formula & symmetry & system & functional & remark & result \\
\hline
Al$_3$Sc & Pm-3m & solute Ta atoms, Δμ$_i$ ≤ 0 and vacancy E$_f$ ≥ 0 as the only bounds on the rich limits, no limits from other compounds & optB86b-vdW on r²SCAN geometries & the same calculation in r2SCAN missed its lab check; this route is in doubt & equilibrium activation energy for diffusion by the Al vacancy mechanism, relative to its most stable site (Al-rich limit) 4.76 eV; equilibrium activation energy for diffusion by the Al vacancy mechanism, relative to its most stable site (Sc-rich limit) 2.15 eV \\
Al$_3$Ti & I4/mmm & solute Mg atoms, Δμ$_i$ ≤ 0 and vacancy E$_f$ ≥ 0 as the only bounds on the rich limits, no limits from other compounds & RPBE on r²SCAN geometries & the same calculation in r2SCAN missed its lab check; this route is in doubt & equilibrium activation energy for diffusion by the Al vacancy mechanism, relative to its most stable site (Ti-rich limit) 2.57 eV; equilibrium activation energy for diffusion by the Al vacancy mechanism, relative to its most stable site (Al-rich limit) 3.62 eV \\
Al$_2$Cu & I4/mcm & solute Zn atoms, Δμ$_i$ ≤ 0 and vacancy E$_f$ ≥ 0 as the only bounds on the rich limits, no limits from other compounds & PBEsol on r²SCAN geometries & the same calculation in r2SCAN missed its lab check & equilibrium activation energy for diffusion by the Al vacancy mechanism, relative to its most stable site (Cu-rich limit) 1.78 eV; equilibrium activation energy for diffusion by the Al vacancy mechanism, relative to its most stable site (Al-rich limit) 2.35 eV \\